Simulation summary

compound  symmetry  theory  result
Rb₂TlMoBr₆  Pmmn, No. 59  r2SCAN+U+rVV10  mean Bader basin volume (Rb) 30.2 Å³; mean Bader basin volume (Tl) 31.4 Å³; mean Bader basin volume (Mo) 15.2 Å³; mean Bader basin volume (Br) 38.9 Å³
NaGa₄  I4/mmm, No. 139  r²SCAN  plasma frequency 5.55 eV; rms Fermi velocity 11.4 ×10⁵ m/s; resistivity times mean free path 18.9 ×10⁻¹⁶ Ω m²; lowest plasma frequency 2.90 eV; highest plasma frequency 6.48 eV; resistivity times mean free path along best axis 14.0 ×10⁻¹⁶ Ω m²
KNaMnSi4O10  P-1  HSE06  calculated least direct gap 4.18 eV
Ba2Sc2O5  C2/c  r²SCAN  electron density of states mass 0.73 m_e; effective density of conduction states at 300 K 1.6e+19 per cm³; distance to the next conduction band 0.56 eV; hole mass 3.4 m_e; hole density of states mass 6.2 m_e; effective density of valence states at 300 K 3.9e+20 per cm³
Tl(H2)(SeH)  P21/c  r2SCAN+rVV10 shifted to the HSE06 gap  onset of direct absorption at 1 per μm 2.97 eV; calculated onset above band gap 0.14 eV; onset of direct absorption at 10 per μm 3.27 eV; direct absorption at 589 nm 0.00 per μm; efficiency of an ideal solar cell 0.5 μm thick by direct absorption 4.4 %
Rb₂AgRhBr₆  P3̄m1, No. 164  r2SCAN+rVV10  electron density of states mass 2.7 m_e; effective density of conduction states at 300 K 1.1e+20 per cm³; distance to the next conduction band 0.45 eV; hole mass 3.0 m_e; hole density of states mass 5.6 m_e; effective density of valence states at 300 K 3.3e+20 per cm³
Y₄RhIr  C2/c, No. 15  r²SCAN  volume 25.2 Å³ per atom
MgAg₆In  P4/mmm, No. 123  r²SCAN  mean Bader basin volume (Mg) 6.3 Å³; mean Bader basin volume (Ag) 19.8 Å³; mean Bader basin volume (In) 18.2 Å³